With r2SCAN+rVV10, we obtain for a surface Al atom (bonded to 6 Ru and 3 Al, and to Cl of the adsorbate; level with the adsorbate-free surface's top heavy atom) beside reacted WOCl4 (split into Cl3OW (on Al and Ru) and Cl (on Al and Ru)) on clean (110) surface of RuAl (coverage 1.00 × 10¹⁴ cm⁻²) (remark: other products may be lower) a d_min(Al–Ru) of 2.48 Å, a length of the longest aluminum–ruthenium bond of 2.75 Å, a shortest Al–Al bond of 2.84 Å, a maximum Al–Al bond length of 2.99 Å and an Al–Cl(ads) bond length of 2.41 Å.
Calculations on GaN with 4.17% cation-site B doping in the layered-hexagonal (h-BN-type) phase, layers held planar (in-plane lattice fixed to that of wurtzite (0001) at +2% biaxial strain, one Ga46B2N48 special quasirandom structure) with PBEsol (remark: not checked against measurements) yield an energy relative to the wz film of 438.8 meV per formula unit.
Calculations on the reaction RhCl(PF3)2* → RhCl(PF3)* + PF3* on Rh(111) precovered with 6.4 Cl per nm² (1.57 nm² cell) with optB88-vdW//rev-vdW-DF2 (remark: the same calculation in rev-vdW-DF2 missed its lab check on clean surfaces' barriers; the saddle has no imaginary mode on a rigid slab; any barrier to entering the layer is left out; the saddle is mainly another motion than the bond's breaking) yield a transition-state energy relative to the gas-phase reactant of -0.92 eV.
With r2SCAN+rVV10 on rescaled PBEsol geometries, we obtain for a large island of monatomic height on the (111) surface of scandium trialuminide (L12 structure, unreconstructed, Wulff shape at 0 K from the A step (close-packed, with a square microfacet), the B step (close-packed, with a triangular microfacet) and the open step along [11-2]) (remark: this method missed its lab check) an island aspect ratio (maximum width/minimum width) of 1.15, a ratio of total A-step length to island perimeter, LA/L_tot of 70 %, a fraction of the island perimeter occupied by B steps of 30 % and an open [11-2] step share of the island perimeter of 0.0 %.